Compound  Symmetry  Theory  Remark  Result
Al3P2Sb  Imm2  PET-OMAD-S (machine-learned potential)  -  G_VRH 36.68 GPa; E_VRH 93.65 GPa; ν (Hill average) 0.277; empirical Vickers hardness estimate 5.538 GPa; longitudinal sound speed in the polycrystalline material 6.099 km s⁻¹; S-wave velocity of the polycrystalline material 3.389 km s⁻¹
As2 Ga1 In5 Sb4  C2, #5  PET-OMAD-S (machine-learned potential)  -  G_VRH 21.35 GPa; E_VRH 55.32 GPa; ν (Hill average) 0.296; empirical Vickers hardness estimate 3.224 GPa; longitudinal sound speed in the polycrystalline material 3.605 km s⁻¹; S-wave velocity of the polycrystalline material 1.941 km s⁻¹
As1 Au1 Ca1 Sr1  F4̄3m, #216  PBEsol  -  G_VRH 28.88 GPa; E_VRH 73.22 GPa; single-crystal elastic constant C11 111.5 GPa; single-crystal elastic constant C12 23.02 GPa; single-crystal elastic constant C44 21.58 GPa
Cd3 Mg2 S2 Te3  Imm2, #44  PET-MAD-S 1.6+D3(BJ) (machine-learned potential)  -  G_VRH 14.56 GPa; E_VRH 39.47 GPa; ν (Hill average) 0.356; longitudinal sound speed in the polycrystalline material 3.725 km s⁻¹; S-wave velocity of the polycrystalline material 1.763 km s⁻¹; Debye temperature from elastic constants 191.1 K
Al3 Au1 Ru2  Cmmm, #65  SevenNet-l3i5 (machine-learned potential)  -  G_VRH 38.99 GPa; E_VRH 108.8 GPa; ν (Hill average) 0.395; longitudinal sound speed in the polycrystalline material 4.936 km s⁻¹; S-wave velocity of the polycrystalline material 2.058 km s⁻¹; Debye temperature from elastic constants 284.7 K
Bi1 O6 Sr2 Ta1  C2/m, #12  MACE-MPA-0 (machine-learned potential)  -  G_VRH 46.31 GPa; E_VRH 123.6 GPa; largest normal-mode wavenumber at the simulation cell's Brillouin-zone center 705.0 cm^-1; ν (Hill average) 0.335; longitudinal sound speed in the polycrystalline material 5.094 km s⁻¹; S-wave velocity of the polycrystalline material 2.538 km s⁻¹
Ag1 Ca1 O2  C2/m, #12  MACE-MPA-0 (machine-learned potential)  doubtful  G_VRH 26.57 GPa; E_VRH 72.33 GPa; largest normal-mode wavenumber at the simulation cell's Brillouin-zone center 415.6 cm^-1; ν (Hill average) 0.361; longitudinal sound speed in the polycrystalline material 4.755 km s⁻¹; S-wave velocity of the polycrystalline material 2.217 km s⁻¹
As2 Cd1 Pb1  I4̄2d, #122  PET-OMat-S+D3(BJ) (machine-learned potential)  -  G_VRH 13.11 GPa; E_VRH 35.95 GPa; single-crystal elastic constant C11 54.38 GPa; single-crystal elastic constant C12 42.43 GPa; single-crystal elastic constant C13 41.90 GPa; single-crystal elastic constant C33 58.04 GPa
Ca2ScWS3O3  P1  PBEsol  -  G_VRH 27.07 GPa; E_VRH 72.31 GPa; ν (Hill average) 0.336; longitudinal sound speed in the polycrystalline material 4.945 km s⁻¹; S-wave velocity of the polycrystalline material 2.460 km s⁻¹; Debye temperature from elastic constants 320.8 K
Y2TiNbGe2  P-4m2  PET-OMat-S (machine-learned potential)  -  G_VRH 43.41 GPa; E_VRH 111.5 GPa; single-crystal elastic constant C11 122.6 GPa; single-crystal elastic constant C12 88.54 GPa; single-crystal elastic constant C13 50.64 GPa; single-crystal elastic constant C33 151.9 GPa
Ga1 Ge2 Ni1 Sr1  I4mm, #107  MACE-MPA-0 (machine-learned potential)  -  G_VRH 37.11 GPa; E_VRH 94.14 GPa; single-crystal elastic constant C11 114.2 GPa; single-crystal elastic constant C12 35.80 GPa; single-crystal elastic constant C13 46.49 GPa; single-crystal elastic constant C33 126.8 GPa
TiMo6  R-3m  PET-OMat-S (machine-learned potential)  -  G_VRH 89.88 GPa; E_VRH 238.5 GPa; single-crystal elastic constant C11 343.4 GPa; single-crystal elastic constant C12 165.8 GPa; single-crystal elastic constant C13 180.7 GPa; single-crystal elastic constant C33 326.6 GPa
CsAlC2O6  R-3  PET-OMat-S (machine-learned potential)  -  G_VRH 29.91 GPa; E_VRH 76.68 GPa; single-crystal elastic constant C11 154.2 GPa; single-crystal elastic constant C12 26.57 GPa; single-crystal elastic constant C13 34.05 GPa; single-crystal elastic constant C33 66.25 GPa
Br4 Cl2 Rb2 Sn1  C2/m, #12  PET-MAD-S 1.6+D3(BJ) (machine-learned potential)  -  G_VRH 7.54 GPa; E_VRH 19.61 GPa; ν (Hill average) 0.300; longitudinal sound speed in the polycrystalline material 2.575 km s⁻¹; S-wave velocity of the polycrystalline material 1.376 km s⁻¹; Debye temperature from elastic constants 144.9 K
Cu1 K1 Mg1 Se2  P2/c, #13  PBEsol  -  G_VRH 8.16 GPa; E_VRH 21.54 GPa; ν (Hill average) 0.320; longitudinal sound speed in the polycrystalline material 2.884 km s⁻¹; S-wave velocity of the polycrystalline material 1.483 km s⁻¹
Y1 Zn2 Zr1  Amm2, #38  PET-MAD-S 1.6 (machine-learned potential)  -  G_VRH 31.03 GPa; E_VRH 81.18 GPa; ν (Hill average) 0.308; longitudinal sound speed in the polycrystalline material 4.248 km s⁻¹; S-wave velocity of the polycrystalline material 2.236 km s⁻¹; Debye temperature from elastic constants 270.7 K
Ca3 Ge2 Hg2 Sr1  P4̄m2, #115  MACE-MPA-0 (machine-learned potential)  -  G_VRH 25.08 GPa; E_VRH 61.26 GPa; largest normal-mode wavenumber at the simulation cell's Brillouin-zone center 169.4 cm^-1; ν (Hill average) 0.221; longitudinal sound speed in the polycrystalline material 3.468 km s⁻¹; S-wave velocity of the polycrystalline material 2.074 km s⁻¹
Ge1 Pd4 Si1  P4/mmm, #123  PET-OMat-S (machine-learned potential)  -  G_VRH 40.62 GPa; E_VRH 111.1 GPa; single-crystal elastic constant C11 182.6 GPa; single-crystal elastic constant C12 128.1 GPa; single-crystal elastic constant C13 120.5 GPa; single-crystal elastic constant C33 163.0 GPa
Mg1 N1 Y3  Pm3̄m, #221  MACE-MPA-0 (machine-learned potential)  -  G_VRH 42.23 GPa; E_VRH 105.8 GPa; single-crystal elastic constant C11 110.2 GPa; single-crystal elastic constant C12 51.46 GPa; single-crystal elastic constant C44 53.89 GPa; ν (Hill average) 0.252
L21 VFe₂Ga  -  PET-OMAD-S (machine-learned potential)  -  G_VRH 118.1 GPa; E_VRH 302.5 GPa; single-crystal elastic constant C11 363.4 GPa; single-crystal elastic constant C12 163.4 GPa; single-crystal elastic constant C44 131.9 GPa; ν (Hill average) 0.281
Al1 N1 Sr1  P4/nmm, #129  MACE-MPA-0 (machine-learned potential)  -  G_VRH 37.28 GPa; E_VRH 93.09 GPa; single-crystal elastic constant C11 99.39 GPa; single-crystal elastic constant C12 39.54 GPa; single-crystal elastic constant C13 36.24 GPa; single-crystal elastic constant C33 136.7 GPa
Lu1 Zn6 Zr1  P6̄m2, #187  MACE-MPA-0 (machine-learned potential)  doubtful: the cell is unstable against strain in DFT  G_VRH 15.64 GPa; E_VRH 43.92 GPa; single-crystal elastic constant C11 87.05 GPa; single-crystal elastic constant C12 82.57 GPa; single-crystal elastic constant C13 50.26 GPa; single-crystal elastic constant C33 153.3 GPa
Hg1 S1 Se1 Zn1  P6₃mc, #186  LDA  -  G_VRH 16.81 GPa; E_VRH 46.67 GPa; single-crystal elastic constant C11 91.26 GPa; single-crystal elastic constant C12 60.29 GPa; single-crystal elastic constant C13 52.73 GPa
F1 N1 Sr2  R3̄m, #166  PET-MAD-S 1.6 (machine-learned potential)  -  G_VRH 41.45 GPa; E_VRH 100.2 GPa; single-crystal elastic constant C11 121.6 GPa; single-crystal elastic constant C12 32.42 GPa; single-crystal elastic constant C13 25.45 GPa; single-crystal elastic constant C33 107.4 GPa